DFT results

r2SCAN run on Pt-Ni compound Pt₂Ni₅ in #12, (100) surface, 7.9 Å film finished: vacuum work function = 4.83 eV
BEEF-vdW run on USi in Pnma, (010) surface, 3.5 Å film finished: vacuum work function = 4.72 eV
PBEsol run on scandium indium selenide (Sc₂InSe) in #166, (11-20) surface, 7.3 Å film finished: vacuum work function = 3.32 eV
r²SCAN+SOC run on Ir-Cu compound IrCu in #129, (101) surface, 10.1 Å film finished: vacuum work function = 5.02 eV
PBEsol run on palladium telluride (Pd₄Te) in #114, (110) surface, 7.6 Å film finished: vacuum work function = 4.60 eV
PBEsol run on Cr-Co compound Cr₃Co, thin film exposing the (001) face, about 8 Å thick ({110} on the underlying cubic axes), with Ni for the outermost Co (remark: doubtful) finished: vacuum work function = 4.92 eV
r2SCAN run on nickel zinc oxide (Ni₄ZnO₅), thin film exposing the (001) face, about 7 Å thick ({110} on the underlying cubic axes), with Fe for the outermost Ni finished: vacuum work function = 3.66 eV
PBEsol run on L12 TiCo₃, (311) surface, 6.4 Å film finished: vacuum work function = 4.29 eV
r2SCAN run on Mg-Ag-Sn compound MgAgSn in #216, (110) surface, 18.2 Å film finished: vacuum work function = 4.30 eV
r²SCAN+rVV10 run on Ir-Ni-Cu-Al compound IrNi₃CuAl₅ in #99, (110) surface, 8.2 Å film finished: vacuum work function = 4.92 eV
r2SCAN run on Nb-Ni compound Nb₈Ni in #139, (100) surface, 19.1 Å film finished: vacuum work function = 3.61 eV
r2SCAN run on Mo-Ru-Al compound MoRuAl in #107, (110) surface, 4.2 Å film finished: vacuum work function = 4.69 eV
LDA run on La2C2O in C2/c, (010) surface, 4.3 Å film finished: vacuum work function = 2.04 eV
PBEsol run on Ba-Au-Sn compound BaAu₂Sn₂ in #129, (100) surface, 4.8 Å film finished: vacuum work function = 3.40 eV
r2SCAN run on Co in P6/mmm, (0001) surface, 4.0 Å film finished: vacuum work function = 4.88 eV; vs measured: Co (P63/mmc): work function = 5.2 eV (single crystal, (0001) face, angle-resolved photoemission)
r2SCAN run on Ti₂MoGe₂Si₄ in #21, (001) surface, 6.5 Å film finished: vacuum work function = 3.79 eV